Computed values

Li2 N2 U1 (space group P$\bar{3}$m1), P$_\text{N}$, substituted fraction x = 1/18 by HSE06 => DOS near E$_{F}$ (about ±0.4 eV) 0.013 states/eV per atom, total spin moment m$_{s}$ of the cell 18 Bohr magnetons, highest spin moment of any atom 1.606 Bohr magnetons
Ag5 Pd7 (space group Pmm2), neutral V$_\text{Ag}$ (next to 6 Ag and 6 Pd), supercell size: 36 atoms by r2SCAN => DOS near E$_{F}$ (about ±0.4 eV) 0.818 states/eV per atom
Ga3 Hf1 Zn3 (space group R$\bar{3}$m) by HSE06 => DOS near E$_{F}$ (about ±0.4 eV) 0.219 states/eV per atom
Mo5 N8 V3 (space group P$\bar{3}$m1), O$_\text{N}$ (next to 3 Mo and 3 V), substituted fraction x = 1/16 by HSE06 => DOS near E$_{F}$ (about ±0.4 eV) 0.315 states/eV per atom
KScRu2O6 (space group Imm2) by r2SCAN => DOS near E$_{F}$ (about ±0.4 eV) 0.282 states/eV per atom, spin polarisation of the electronic states near the Fermi level -83.15 %, highest spin moment of any atom 1.178 Bohr magnetons
Nb2 Pd5 Ru1 (space group Pbam) by rSCAN => DOS near E$_{F}$ (about ±0.4 eV) 0.614 states/eV per atom
Cl1 Cu6 O8 Y1 (space group Fm$\bar{3}$m), Zn$_\text{Cu}$, substituted fraction x = 1/12 by r2SCAN => DOS near E$_{F}$ (about ±0.4 eV) 0.404 states/eV per atom
Rh3 Zn2 Zr1 (space group P$\bar{3}$m1) by HISS => DOS near E$_{F}$ (about ±0.4 eV) 0.269 states/eV per atom
Ge1 Pd3 Pt3 Si2 (space group P3), neutral Pt$_\text{Pd}$, supercell size: 27 atoms by HSE06 => DOS near E$_{F}$ (about ±0.4 eV) 0.157 states/eV per atom
CoAuSn2 (space group P-3m1) by r2SCAN => DOS near E$_{F}$ (about ±0.4 eV) 0.546 states/eV per atom
Rh3 Ti1 (space group Pm$\bar{3}$m), Lu$_\text{Ti}$, 25% Lu-doped by HSE06 => DOS near E$_{F}$ (about ±0.4 eV) 0.614 states/eV per atom
Al5 As1 Ga3 N7 (space group Cm), neutral Li$_\text{i}$, supercell size: 32 atoms by HSE06 (remark: doubtful: the cell may not be fully relaxed) => DOS near E$_{F}$ (about ±0.4 eV) 0.082 states/eV per atom
Pt, Pb$_\text{Pt}$, substituted fraction x = 1/27 by WC => DOS near E$_{F}$ (about ±0.4 eV) 1.382 states/eV per atom
Y2PTe (space group R3m), S substituting for P, 25% S by optB88-vdW => DOS near E$_{F}$ (about ±0.4 eV) 0.422 states/eV per atom
Al5 Co1 Cu3 Ni1 (space group P4mm) by PBEsol => DOS near E$_{F}$ (about ±0.4 eV) 0.275 states/eV per atom, spin polarisation of the electronic states near the Fermi level -5.72 %, highest spin moment of any atom 0.509 Bohr magnetons
Ge2 Hf3 (space group P4/mbm), Ta$_\text{Hf}$ (6-fold site), 4.17% Ta-doped by PBEsol => DOS near E$_{F}$ (about ±0.4 eV) 0.633 states/eV per atom
Cu3 Ga2 Y1 (space group Cmmm) by r²SCAN+SOC => DOS near E$_{F}$ (about ±0.4 eV) 0.350 states/eV per atom
La4Zn2In (space group R-3m), neutral In-on-La antisite (10-fold site), 28-atom cell by PBEsol => DOS near E$_{F}$ (about ±0.4 eV) 0.989 states/eV per atom
Co1 Ir1 La1 O6 (space group P312) by r²SCAN+rVV10 (remark: doubtful: the average over energy may be far from the value at the Fermi level itself, and can even change the other way) => DOS near E$_{F}$ (about ±0.4 eV) 0.354 states/eV per atom
Nb2W2Se7Te (space group P1), As substituting for Se (site 3 of 7), 1 in 14 by mTASK => DOS near E$_{F}$ (about ±0.4 eV) 0.390 states/eV per atom
Bi1 Ge1 Y1 (space group Cmcm), neutral Y$_\text{Bi}$, supercell size: 30 atoms by PBEsol => DOS near E$_{F}$ (about ±0.4 eV) 0.422 states/eV per atom
ScTiHf2Pd12 (space group I4/mmm) by SCAN => DOS near E$_{F}$ (about ±0.4 eV) 0.172 states/eV per atom
B1 Bi2 Sc4 (space group I4/mmm), Sb$_\text{Bi}$, substituted fraction x = 1/10 by r²SCAN+SOC => DOS near E$_{F}$ (about ±0.4 eV) 0.598 states/eV per atom
Ba1 Cu1 Si1 (space group P2$_{1}$3), neutral Cu$_\text{Si}$, supercell size: 24 atoms by r2SCAN => DOS near E$_{F}$ (about ±0.4 eV) 0.448 states/eV per atom